When SnNiCuAg (Pmm2, No. 25) is calculated with DFT-PBEsol, the unit cell dimension a is 4.045 Å, the unit cell dimension b is 4.087 Å, the lattice constant c is 7.159 Å, the density ρ is 9.788 g/cc and the mean NN distance is 2.625 Å.
When Na3Li2FeF8 (R-3m) is calculated with PBE+U, the unit cell dimension a is 6.211 Å and the lattice constant c is 16.22 Å.